Computed values

According to rSCAN, CdGeN2 (space group P3m1) (+2% biaxial strain in the (0001) plane) has a density of states within about 0.2 eV of the Fermi level of 0.130 states/eV per atom. At the DFT (LDA) level, VSSe (space group P-6m2) (+1% biaxial strain in the (0001) plane) shows a density of states within about 0.2 eV of the Fermi level of 0.727 states/eV per atom, a spin polarisation near the Fermi level of -19.84 % and a largest spin moment on one atom of 0.718 μB.